- interstitial H atom close to the interface of amorphous SiO₂ with single-layer MoS₂, amorphous SiO₂ layer, 5.1 Å away from interface 2, bonded to 1 oxygen when the charge is +1 and to 1 silicon when it is -1: HISS (remark: one site in one model; one charge is only metastable; its depth differs with its charge; the same calculation in HSE06 missed its lab check) (+1/0) charge transition level above the VBM of monolayer MoS₂ 2.55 eV
- S_O near the a-HfO₂/monolayer MoS₂ interface, within a-HfO₂, 6.0 Å beyond interface 1, first shell of 3 Hf: r²SCAN+rVV10 (remark: one site in one model; a metastable level in HSE06; the same calculation in HSE06 missed its lab check) (+2/+1) charge transition level above the VBM of monolayer MoS₂ 1.12 eV, (+1/0) charge transition level above the VBM of monolayer MoS₂ 0.18 eV